DFT results

crystal	space group	system	observed	method	result
wurtzite CuH	-	-	-	AFQMC on cohesion (with the RPA's size correction)	AFQMC atomization energy per atom 2.93 eV atom⁻¹; ratio of the correlation contribution to the total cohesive energy 54 %
Ni7Te3	I4/mmm	-	-	r²SCAN+rVV10	calculated density 9.15 g/cm^3; energy relative to competing phases 139 meV atom⁻¹; atomization energy per atom 4.18 eV atom⁻¹; D(E_F) 0.93 per eV per atom
Ba4MgHgP4	Cm	-	-	r²SCAN+rVV10	calculated density 4.93 g/cm^3; atomization energy per atom 3.67 eV atom⁻¹
Cu2PdCl6	P-31m	-	-	DFT-r2SCAN	max. atomic moment 0.40 μB; saturation magnetization 0.00 T; abs(P(E_F)) 98 %
PbBiO2Br	Cmcm	-	PbBiO2Br (I4/mmm): band gap 2.47 eV	r²SCANh	theoretical E_g (direct) 3.26 eV; calculated density 8.45 g/cm^3; energy relative to competing phases -63 meV atom⁻¹
MnThI6	R-3	-	-	r²SCAN+U+rVV10	total magnetic moment per atom 0.00 μB per atom
Cs3FeS5	C2/c	-	-	r²SCAN+rVV10	calculated density 3.36 g/cm^3; energy relative to competing phases 48 meV atom⁻¹; atomization energy per atom 3.52 eV atom⁻¹
ZrOsSe	F-43m	-	-	r²SCAN+rVV10	shear elastic modulus 56 GPa; Young's modulus (Y) 152 GPa
Al2Si2O7	P-1	-	Al2Si2O7 (metakaolinite): density 2.6 g/cm³ (298 K)	DFT-r2SCAN	calculated density 3.22 g/cm^3; energy relative to competing phases 35 meV atom⁻¹; atomization energy per atom 6.43 eV atom⁻¹
hexagonal perovskite RbMgH3	P63/mmc	-	-	DFT-r2SCAN	theoretical E_g (direct) 3.56 eV
HfFeIr2	Fm-3m	-	-	DFT-r2SCAN	total magnetic moment per atom 1.13 μB per atom
trirutile LiV2F6	-	-	-	DFT-PBE	calculated density 3.55 g/cm^3; energy relative to competing phases -14 meV atom⁻¹; atomization energy per atom 4.95 eV atom⁻¹; D(E_F) 0.49 per eV per atom
K3Cu2V3F22	P-1	-	-	r²SCAN+U+rVV10	total magnetic moment per atom 0.00 μB per atom
LaAsBr6	P3	-	-	DFT-r2SCAN	total magnetic moment per atom 0.00 μB per atom
Ba3Cd2Sb2Te2	P-3m1	start: r²SCAN	-	GW (G₀W₀@r²SCAN)	theoretical VBM–CBM gap 0.87 eV
LiLuPt2	Fm-3m	-	-	DFT-PBE	total magnetic moment per atom 0.00 μB per atom